Compound	System	Functional	Remark	Equilibrium defect charge state for E<sub>F</sub> at the orthorhombic Hf<sub>0.5</sub>Zr<sub>0.5</sub>O<sub>2</sub> VBM [e]	Favoured charge state with the Fermi level at the conduction band edge of orthorhombic Hf<sub>0.5</sub>Zr<sub>0.5</sub>O<sub>2</sub> [e]
V_O near the orthorhombic Hf<sub>0.5</sub>Zr<sub>0.5</sub>O<sub>2</sub>(100)/amorphous SiO<sub>2</sub> interface	0.3 Å into the orthorhombic Hf0.5Zr0.5O2 from interface 2, at a site bonded to 1 Hf + 1 Si + 1 Zr	HSE06 hybrid DFT	one site in one model; shallow levels aren't counted; the defect moves or rebonds away from this site; a charge that is stable in HSE06 wasn't tried in r2SCAN	2	-2